DFT results

reaction Mo(acac)3* + O* → Mo(acac)2* + CH3C(O)2CHC(CH3)O* on Mo(110) precovered with 6.8 O per nm², 1.75 nm² cell, acac: acetylacetonate; RPBE//rev-vdW-DF2 (remark: a lower path, on which other bonds change too, may exist); barrier height from the separately adsorbed reactants: 1.51 eV
the aqueous cleavage of the Si-N bond of Si(NH2)(OH)2-NHSiH3 (a cluster model of silicon nitride) by HF with H3PO4, 3 further explicit waters, etchant at 1 mol/L, its parts already together, associative path; ωB97M-V/C-PCM//B3LYP-D4 (remark: this method missed its lab check; the change with temperature is unreliable; probably overstates the barrier, as another protonated group would leave first; ωB97M-V's Si-N barriers are far below those from measured etch rates); log10(k_Eyring/s⁻¹) per bond at 80 °C with 1 mol/L pre-associated etchant: 3.2; log10(k_Eyring/s⁻¹) per bond at 160 °C with 1 mol/L pre-associated etchant: 5.1
Al(C2H5)2(dmap) adsorbed on Al-terminated NiAl(100), dmap: 1-dimethylamino-2-propoxide; rev-vdW-DF2; r(Al–O) within the adsorbate: 1.91 Å; r(C–O) within the adsorbate: 1.45 Å; longest C-N bond length in the adsorbate: 1.50 Å
a regular C-C bond with added NH near the interface of SiO2 on the polar faces of 4H-SiC (model 4), 1.1 Å into the 4H-SiC from interface 1, the Si face, (0001), of 4H-SiC against SiO2; HISS (remark: one site in one model; shallow levels aren't counted; a lower structure may be missing; the defect moves or rebonds away from this site; its depth differs with its charge); favored charge state with the Fermi energy at the 4H-SiC VBM: 2 e; stable charge state at the CBM of 4H-SiC: 0.00 e
Si substituted at the Ta position in non-crystalline Ta39Al14N47, unweighted average over sites; RPBE on r²SCAN geometries (remark: not checked against measurements; a learned potential made the glass; some hops don't start from their lowest state; sites were chosen for an easy hop of the host's atom); jump barrier into an adjacent tantalum vacancy: 0.65 eV
P42/nmc-phase HfO2 whose cation sites are 3.12% Be and whose O sites are 1.56% vacant, the vacancies compensating the dopant, 0% biaxial strain relative to the polar phase's (111) plane, lowest-energy orientation for this phase, one Hf31BeO63 SQS cell; GGA-PBEsol (remark: the same calculation in r2SCAN+rVV10 missed its lab check; the tetragonal cell is distorted, and is tetragonal only on average); ΔE vs. polar Pca21 film: 26.7 meV per formula unit
2H-aluminum nitride, Y_Al-Mg_Al complex, charge +1, spin 1, about C1 symmetry, nucleus: Al with 4 N at 1.85 to 1.91 Å, 1.91 Å from the atom with the most spin; DD-PBE0 on HSE06 geometries; e²qQ/h of ²⁷Al: 6.97 MHz; N↑ − N↓ in the atom's Voronoi cell: -0.003 electrons
H-covered 3C-SiC(001)-2×1, reaction SiH2Cl2(g) + H* → SiH2Cl* + HCl(g) (exchange with a surface group; the two bonds swap partners) at a surface Si atom, 1.52 nm² cell; r²SCAN+rVV10; d(Si–Si) at the TS (bond formed): 2.78 Å; R(Cl-H) in the transition-state geometry, new bond: 1.82 Å; TS bond length of the Si–Cl bond that is cleaved: 2.88 Å; TS bond length of the Si–H bond that is cleaved: 1.79 Å; lower-bound estimate of the transition structure's imaginary frequency: 734 cm^-1
zincblende cadmium telluride (#216), Sn_Cd center; DD-RSH-CAM; emission bandwidth at 300 K for electron capture by a center of charge +2: 0.33 eV
the reaction CoCp(CO)2* → CoCp(CO)* + CO* on Si-terminated CoSi2(111) precovered with 6.1 I per nm², 1.49 nm² cell; optB88-vdW//rev-vdW-DF2 (remark: the same calculation in rev-vdW-DF2 missed its lab check on clean surfaces' barriers; the layer rearranges into a higher form than its reference, and a lower one may exist; the search may have missed a lower arrangement of the layer; it binds differently on the clean surface); transition-state destabilisation relative to the clean surface, both energies referenced to the gas (positive = less stable): 1.52 eV
HZO (HfZrO4) (#7), W_Hf-La_Zr complex, polar orthorhombic phase, Hf and Zr in alternate (001) planes, charge -1, spin 1, about C1 symmetry, nucleus: Zr with 7 O at 2.04 to 2.25 Å, 3.43 Å from the atom with the most spin; HSE06 hybrid DFT (remark: hardly checked against measurements for such a metal; the isotropic part lacks core polarization); ⁹¹Zr anisotropic hyperfine coupling constant b (A∥ = a + 2b): -0.32 MHz
bare (0001) face of beta-Si3N4, Si atom (bonded to 3 H and Si; 2.5 Å above the adsorbate-free surface's top heavy atom) of intact adsorbed Si2H6, θ = 0.67 nm⁻²; r²SCAN ΔSCF on r²SCAN+rVV10 geometries (remark: not checked against measurements; the surface is metastable, as it has a lower form; at best metastable, as a reacted form is lower); Si 2p3/2 BE shift (reference: Si attached to Si and 3 H in Si2H6 vapor): -0.53 eV; Si 2p3/2 chemical shift in the initial-state approximation, referenced to silicon bonded to 3 H and one Si in the free Si2H6 molecule: 0.74 eV; final-state contribution to the Si 2p3/2 core-level shift relative to Si bonded to 3 H and Si in gas-phase Si2H6: -1.27 eV